Calculations on copper-site zinc in MnCo2CuN (P2/m) (substitution level 1/6) with DFT-r2SCAN (remark: doubtful) yield a ΔE_sub of -0.4 eV.
With DFT-PBEsol, we obtain for uranium-site niobium in U3As4 (I-43d) (substitution level 1/12) a density of states within about 0.4 eV of the Fermi energy of 1.976 states/eV per atom, a DOS spin polarization near EF of 70.37 %, a net magnetic moment of the simulation cell (spin only) of 21.44 μ_B and a maximum site-projected spin moment of 1.761 μ_B.